DFT results

Compound & Space group & Case & experiment & Functional & Remark & Result \\
\hline
Si$_{4}$Ge$_{3}$Sn & Pmm2, No. 25 & - & - & PBEsol & doubtful: it includes the strain energy of another functional's geometry & ΔE$_{f}$ 0.06 eV atom⁻¹ \\
ZrCo6Ge6 & P6/mmm & +6.75% shear strain between [0001] and [1-100] & - & PW91 & - & density of states within about 0.4 eV of the Fermi energy 0.764 states/eV per atom \\
antifluorite dimagnesium stannide & - & - & bulk modulus = 41 GPa & PET-OMAD-S (machine-learned potential) & - & compression modulus 43 GPa \\
NbAs & P63/mmc & - & - & r2SCAN & - & density of states within about 0.2 eV of the Fermi energy 0.571 states/eV per atom \\